Simulation summary

Within r²SCAN, AlHf2Zn3 (space group #25) is found to have a L* of 74, a redness (a*) of 2, a colour coordinate b* of 3 and a CIELAB chroma C* of 3.
Within r²SCAN, Ni6Se2Si (space group #107) is found to have a ΔHf of -0.3 eV/atom.
Cr2Te4Zn (space group #227) was studied in r2SCAN+rVV10, where its Pugh's ratio B/G equals 2.06, its longitudinal speed of sound equals 4.01 km s⁻¹, its transverse elastic wave velocity vt equals 2.18 km s⁻¹, its average speed of sound equals 2.43 km s⁻¹, its Debye temperature equals 244 K and its κph,min equals 0.53 W m-1 K-1.
As2SSiY4 (space group #10) was studied in HSE06, where its calculated bandgap energy equals 0.0 eV.
Within r²SCAN, plutonium sesquicarbide (space group #220) is found to have a maximum local spin magnetic moment μ_spin within a sphere of 4.39 Bohr magnetons, an average spin splitting in the highest 1 eV of occupied states of 0.008 eV, a mean spin splitting ⟨ΔEs⟩ of the empty bands (lowest 1 eV) of 0.009 eV, a maximum current spin polarization of 0.0 % and a stabilization energy of the best altermagnetic state over the best competing magnetic state of 14 meV per magnetic atom.
Within r2SCAN shifted to the HSE06 gap, BrCa3H5 (space group #63) is found to have a direct-transition absorption onset at α = 1 × 10⁴ cm⁻¹ of 3.87 eV, a calculated absorption onset relative to the band gap of 0.76 eV, a direct-transition absorption onset at α = 10 × 10⁴ cm⁻¹ of 4.21 eV, a direct optical absorption coefficient α at λ = 589 nm of 0.00 per μm and a photovoltaic efficiency limit of a 0.5 μm film from direct optical transitions of 0.2 %.
Nb2MoS6 (space group C2/m) was studied in r2SCAN+rVV10, where its average volume of molybdenum atoms by Bader partitioning equals 13.2 Å3, its average volume of niobium atoms by Bader partitioning equals 11.7 Å3 and its average volume of sulfur atoms by Bader partitioning equals 23.2 Å3.
Within r²SCAN, Al4Zr5 (space group #193) (remark: elastically unstable) is found to have an elastic constant C11 of 202 GPa, an elastic constant C12 of 77.3 GPa, an elastic constant C13 of 50.3 GPa, an elastic constant C33 of 200 GPa and an elastic constant C44 of -9.4 GPa.
C4H6F4O2 (space group P21/c) was studied in r2SCAN with spin–orbit coupling, where its spin-splitting energy ΔE (VB) equals 0.00 meV, its valence-band linear Rashba/Dresselhaus spin-splitting coefficient equals 0.00 eV Å, its conduction-band spin splitting equals 0.00 meV and its spin-splitting strength α in the conduction band equals 0.00 eV Å.
Ag2Al5Sr (space group #71) was studied in r²SCAN, where its interband ε2 averaged over 800–2500 nm equals 24.
Sc6MnGa2 (space group P-62m) was studied in r²SCAN, where its ΔHf equals -0.4 eV/atom.
Within r²SCAN, AlCa3O (space group #221) is found to have a magnetization M of 0.1 μ_B/atom.
Within r2SCAN shifted to the HSE06 gap, lithium metaborate (space group #122) is found to have a long-wavelength index of refraction of 1.65, an ε∞ of 2.72, a real part of the complex refractive index at 589 nm of 1.66, a Δn(λ → ∞) of 0.009, a Δn(589 nm) of 0.010 and an Abbe number Vd of 110.
Within r²SCAN, Mo4Ta3W (space group #123) is found to have an ε″ (interband, 3 eV) of 19 and an ε″ (interband, 5 eV) of 18.
Cl2Cs2I2Pd (space group #65) was studied in r2SCAN+rVV10, where its me* (DOS) equals 1.5 mₑ, its 300 K effective density of conduction-band states NC equals 4.5e+19 cm^-3, its energy distance from the lowest conduction band to the next equals 3.20 eV, its hole mass equals 2.1 mₑ, its mh* (DOS) equals 2.2 mₑ and its Nv at 300 K equals 8.3e+19 cm^-3.
Within r²SCAN, UPd2Ge2 (space group I4/mmm) is found to have a n(Ge 4s) per atom summed over filled states of 1.3, an occupied Ge 4s band center relative to the Fermi level of -9.18 eV, a n(Ge 4p) per atom summed over filled states of 2.8 and an occupied Ge 4p band center relative to the Fermi level of -3.36 eV.
fenaksite (FeKNaO10Si4) was studied in r2SCAN+U, where its n(K 3p) per atom summed over filled states equals 6.0, its occupied K 3p band center relative to the valence band maximum equals -13.73 eV, its n(Fe 3d) per atom summed over filled states equals 6.2, its occupied Fe 3d band center relative to the valence band maximum equals -3.27 eV, its n(Si 3p) per atom summed over filled states equals 0.9 and its occupied Si 3p band center relative to the valence band maximum equals -6.98 eV.
Within r2SCAN+rVV10, Ba8I4P3Rh (space group #166) is found to have a NN Ba–Rh separation of 3.11 Å, a NN Ba–P separation of 3.17 Å and a NN Ba–I separation of 3.65 Å.
Within r2SCAN shifted to the HSE06 gap, CaO8P2Sn (space group #15) is found to have a direct-transition absorption onset at α = 1 × 10⁴ cm⁻¹ of 6.30 eV, a calculated absorption onset relative to the band gap of 0.67 eV, a direct-transition absorption onset at α = 10 × 10⁴ cm⁻¹ of 6.99 eV, a direct optical absorption coefficient α at λ = 589 nm of 0.00 per μm and a photovoltaic efficiency limit of a 0.5 μm film from direct optical transitions of 0.0 %.
Within r²SCAN, GaPd4Sc2Si (space group #38) is found to have a L* of 75, a redness (a*) of 1, a colour coordinate b* of 4 and a CIELAB chroma C* of 4.
Zr2AuZn (space group P4/mmm) was studied in r²SCAN, where its ΔHf equals -0.4 eV/atom.
Within r²SCAN, chromium nitride (space group #194) is found to have a L* of 73, a redness (a*) of -4, a colour coordinate b* of 4 and a CIELAB chroma C* of 5.
Sr2Al(CO3)F5 (space group P21/c) was studied in HSE06, where its calculated Eg^dir equals 7.57 eV and its calculated band gap with SOC equals 7.57 eV.
CaMgAu4Sn2 (space group R-3m) was studied in r²SCAN, where its g(EF) equals 0.30 per eV per atom.
Within r²SCAN, Ag7AlZn4 (space group #12) is found to have an unscreened free-electron (Drude) plasma energy of 8.38 eV, a minimum unscreened ħω_p over polarizations of 7.91 eV, a quasi-static Q_LSPR (−ε1/ε2) at 633 nm of 1.3, a solar energy absorption of an opaque layer of 19 %, a T_vis of a 10 nm film of 33 % and a hyperbolic window width of 0.00 eV.
Li2SrNbF8 (space group I-4) was studied in HSE06, where its calculated bandgap energy equals 3.3 eV.
Within r²SCAN, BaMg2Sr (space group #123) is found to have an ε″ (interband, 0.5 eV) of 64, an ε″ (interband, 0.75 eV) of 39, an ε″ (interband, 1 eV) of 19, an ε″ (interband, 1.25 eV) of 11, an ε″ (interband, 1.5 eV) of 9.6 and an ε″ (interband, 2 eV) of 11.
Within r2SCAN shifted to the HSE06 gap, O4Pr2Pt (space group #64) (remark: 4f levels left out) is found to have a calculated absorption onset relative to the band gap of 0.78 eV, a direct-transition absorption onset at α = 10 × 10⁴ cm⁻¹ of 2.83 eV, a direct optical absorption coefficient α at λ = 589 nm of 0.012 per μm and a photovoltaic efficiency limit of a 0.5 μm film from direct optical transitions of 5.2 %.
Within r2SCAN+U, MnO8V3 (space group #5) is found to have an elastic constant C46 of 0.0 GPa.
Within r2SCAN+rVV10, CuIn2S2Se2 (space group #5) is found to have a cell volume per atom of 24 A^3/atom.
chrysoberyl (beryllium aluminate) was studied in r²SCAN, where its effective mass of holes in the a direction equals 0.86 mₑ, its mh* along b equals 3.6 mₑ and its hole eff. mass (c direction) equals 4.2 mₑ.
Within r²SCAN, IO8S2Tl (space group #12) is found to have an EFG Vzz (Tl) of -6.29 ×10²¹ V/m², a ηQ(Tl) of 0.28, an EFG Vzz (S) of -5.65 ×10²¹ V/m², a ηQ(S) of 0.43, a magnitude of e²qQ/h at the S site of 9.47 MHz and a highest nuclear quadrupole resonance frequency of sulfur of 4.88 MHz.